formula, space group, method, result
cubic K3TlF4, Pm-3m, LDA, volume 18.2 Å³ per atom
orthorhombic WRh2, Cmcm, LDA, formation energy -0.24 eV per atom